r2SCAN+rVV10 predicts that the (100) surface of Cu3SbS3 [Pnma] has an E<sub>vac</sub> − E<sub>VBM</sub> of 5.16 eV.
r2SCAN gives the (001) surface of Ba<sub>2</sub>O(O<sub>2</sub>) [Pbcn, no. 60] an E<sub>vac</sub> − E<sub>VBM</sub> of 2.64 eV.
r2SCAN+U+rVV10 predicts that the (103) surface of CuMg2O3 [Immm] has an E<sub>vac</sub> − E<sub>VBM</sub> of 5.18 eV.
r2SCAN predicts that the (10-12) surface of BeWO<sub>4</sub> (beryllium tungstate) [P3<sub>1</sub>21, no. 152] has an E<sub>vac</sub> − E<sub>VBM</sub> of 7.90 eV.
r2SCAN predicts that the (10-2) surface of BaVO<sub>2</sub>(PO<sub>4</sub>) [P2<sub>1</sub>/c, no. 14] has an E<sub>vac</sub> − E<sub>VBM</sub> of 6.90 eV.
r2SCAN gives the (010) surface of CuGaAlO<sub>2</sub>(PO<sub>4</sub>) [Cc, no. 9] an E<sub>vac</sub> − E<sub>VBM</sub> of 5.57 eV.
r2SCAN predicts that the (210) surface of RbKNb<sub>2</sub>O<sub>6</sub> [P4mm, no. 99] has an E<sub>vac</sub> − E<sub>VBM</sub> of 6.19 eV.
r2SCAN+rVV10 gives the (110) surface of diopside (calcium magnesium disilicate) [C2/c, no. 15] an E<sub>vac</sub> − E<sub>VBM</sub> of 7.36 eV.
r2SCAN predicts that the (010) surface of SrNd<sub>2</sub>Ga<sub>2</sub>O<sub>7</sub> [Cc, no. 9] (remark: 4f levels left out) has an E<sub>vac</sub> − E<sub>VBM</sub> of 5.93 eV.
r2SCAN predicts that the (11-2) surface of Y<sub>5</sub>Ta<sub>2</sub>O<sub>12</sub> [C2/m, no. 12] has an E<sub>vac</sub> − E<sub>VBM</sub> of 2.97 eV.
r2SCAN predicts that the (102) surface of RbInO<sub>2</sub> [Pbca, no. 61] has an E<sub>vac</sub> − E<sub>VBM</sub> of 3.55 eV.
r2SCAN gives the (100) surface of AlSb (aluminium antimonide) [P4<sub>2</sub>/mnm, no. 136] an E<sub>vac</sub> − E<sub>VBM</sub> of 5.23 eV. Measurements on AlSb (phase not stated) find an ionisation energy of 5.22 eV (photothreshold).